Computed values

Fe3Pt2Pd [Imma], spins alternating (110) planes / DFT (r2SCAN) / magnetic moment 0.0 μB/atom
Ti3MnPt12 intermetallic [Im-3m] / DFT (PBEsol) / magnetic moment 0.3 μB/atom
VSn2SSe5 [P3m1] / rev-vdW-DF2 / magnetic moment 0.1 μB/atom
Co8NiPd intermetallic [P3m1] / rMS-RPBEl / magnetic moment 1.5 μB/atom
cobalt nickel germanide (Co2NiGe3) [P4/mmm] / DFT (r2SCAN) / magnetic moment 0.3 μB/atom
TiWCo5RhAl4 [Pmmm] / DFT (r2SCAN) / magnetic moment 0.3 μB/atom
titanium molybdenum vanadium telluride (TiMo2VTe8) [Pmm2] / r2SCAN+rVV10 / magnetic moment 0.1 μB/atom
yttrium copper fluoride (YCuF6) [R-3m] / MS-PBEl / magnetic moment 0.0 μB/atom
RuTiTaO6 [P42nm], -1% biaxial strain in the (001) plane / hybrid DFT (HSE06) / magnetic moment 0.1 μB/atom
chromium vanadium niobium nitride (CrVNbN3) [I4mm] / DFT (LDA) / magnetic moment 0.2 μB/atom
Ba2CoAuN2 [Pmmm] / DFT (LDA) / magnetic moment 0.0 μB/atom
tetragonal BaCoS2 / DFT (PBEsol) / magnetic moment 0.0 μB/atom